| formula | case | method | remark | per-atom energy with the bulk metal as zero [eV] | mean adsorption energy per atom relative to free atoms (positive = exothermic) [eV] | energy to split into supported clusters of 3 and 2 atoms [eV] |
|---|---|---|---|---|---|---|
| Ru5 cluster adsorbed on monolayer MoTe2 | putative global minimum, unreacted with the surface | rev-vdW-DF2 | the same calculation in r2SCAN+rVV10 missed its lab check; rests on an intact structure that is metastable against reacting with the surface | 2.76 | 4.40 | 3.87 |
| 5-atom zinc cluster supported on monolayer SnS2 in the 1T phase | putative global minimum, unreacted with the surface | PBEsol | the same calculation in r2SCAN+rVV10 missed its lab check; rests on an intact structure that is metastable against reacting with the surface | 0.68 | 0.90 | 0.23 |